Crystal  Space group  Theory  Remark  Formation energy [eV/atom]
GdMnCo4  F-43m  SevenNet-0 (machine-learned potential)  not the ground state  -0.05
GaZnMgAgS$_4$  I$\bar{4}$  vdW-DF3-opt2  -  -0.91
Al$_4$AgRhY$_2$  Amm2  HSE  doubtful: it includes the strain energy of another functional's geometry  -0.73
Ga$_2$Ir$_2$La  I4/mmm  vdW-DF  -  -0.70
Zr$_4$Se$_3$S  I4mm  optB88-vdW  doubtful: it includes the strain energy of another functional's geometry  -1.35
YHf2  R-3m  r²SCAN  -  0.14
ZnMg$_3$Te$_4$  R$\bar{3}$m  optB86b-vdW  -  -0.67
AlGa$_3$SbP$_2$N  Pmm2  HSE  -  -0.36